Simulation summary

We ran MS2 on an In dopant on a Sn site (In_Sn) in SnGe₃ [P6̄m2] (x_In = 25%) and found that its computed HOMO-LUMO energy gap ΔEHL is 0.000 eV. We ran rev-vdW-DF2 on the (0001) surface plane of 4H-germanium (13.3 Å thick hydrogen-passivated film) and found that its electron affinity (EA) is 4.5 eV.